Calculated properties

Br-Si(100)(2×1) with one Si-Br bond on each dimer atom, one impact of a neutral 15 eV Ar atom, incident along the normal, on a line that passes 0.93 Å from Br 2.1 Å above the top and 0.70 Å from Si at the top, slab at 0 K, at the moment of the greatest force on the projectile | PBEsol on r2SCAN geometries (remark: not checked against measurements; one trajectory, not a mean) | potential energy with respect to the substrate at rest and the projectile at infinite separation: 7.82 eV
uncovered Pt(111) substrate, one impact of a neutral 4 eV Xe atom, 45° off-normal incidence, aimed along a line 1.71 Å from one top-layer Pt atom and 0.47 Å from another, substrate temperature 0 K, at the instant of maximum force on the projectile | r2SCAN+rVV10 on r2SCAN geometries (remark: not checked against measurements; one trajectory, not a mean) | potential energy with respect to the substrate at rest and the projectile at infinite separation: 1.13 eV
uncovered W(100) substrate, one impact of a neutral 15 eV He atom, incident along the normal, on a line that passes 1.27 Å from W at the top and 1.01 Å from W 1.5 Å below the top, slab at 0 K, at the moment of the greatest force on the projectile | r2SCAN+rVV10 on r2SCAN geometries (remark: not checked against measurements; one trajectory, not a mean) | potential energy with respect to the substrate at rest and the projectile at infinite separation: 13.38 eV
(0001) facet of a graphite crystal, one impact of a neutral 14 eV Ar atom, 45° off-normal incidence, aimed along a line 1.26 Å from one top-layer C atom and 0.43 Å from another, substrate temperature 0 K, at the instant of maximum force on the projectile | r2SCAN+rVV10 on r2SCAN geometries (remark: not checked against measurements; one trajectory, not a mean) | potential energy with respect to the substrate at rest and the projectile at infinite separation: 4.26 eV
rearranged form of amorphous SiO2 with F, one impact of a neutral 25 eV Ar atom, incident along the normal, on a line that passes 0.56 Å from F 1.4 Å below the top and 0.92 Å from Si 2.3 Å below the top, slab at 0 K, at the moment of the greatest force on the projectile | r2SCAN+rVV10 on r2SCAN geometries (remark: not checked against measurements; one trajectory, not a mean; a learned potential made the glass) | potential energy with respect to the substrate at rest and the projectile at infinite separation: 8.44 eV
bare Cu(111), one impact of a neutral 25 eV Cl atom, incident along the normal, on a line that passes 0.71 Å from Cu at the top and 1.90 Å from Cu at the top, slab at 0 K, at the moment of the greatest force on the projectile | RPBE on r2SCAN geometries (remark: not checked against measurements; one trajectory, not a mean) | potential energy with respect to the substrate at rest and the projectile at infinite separation: 11.95 eV
bare monoclinic HfO2(-111), one impact of a neutral 25 eV Ar atom, incident along the normal, on a line that passes 0.83 Å from O 1.0 Å below the top and 1.46 Å from Hf 1.5 Å below the top, slab at 0 K, at the moment of the greatest force on the projectile | PBEsol on r2SCAN geometries (remark: not checked against measurements; one trajectory, not a mean) | potential energy with respect to the substrate at rest and the projectile at infinite separation: 13.29 eV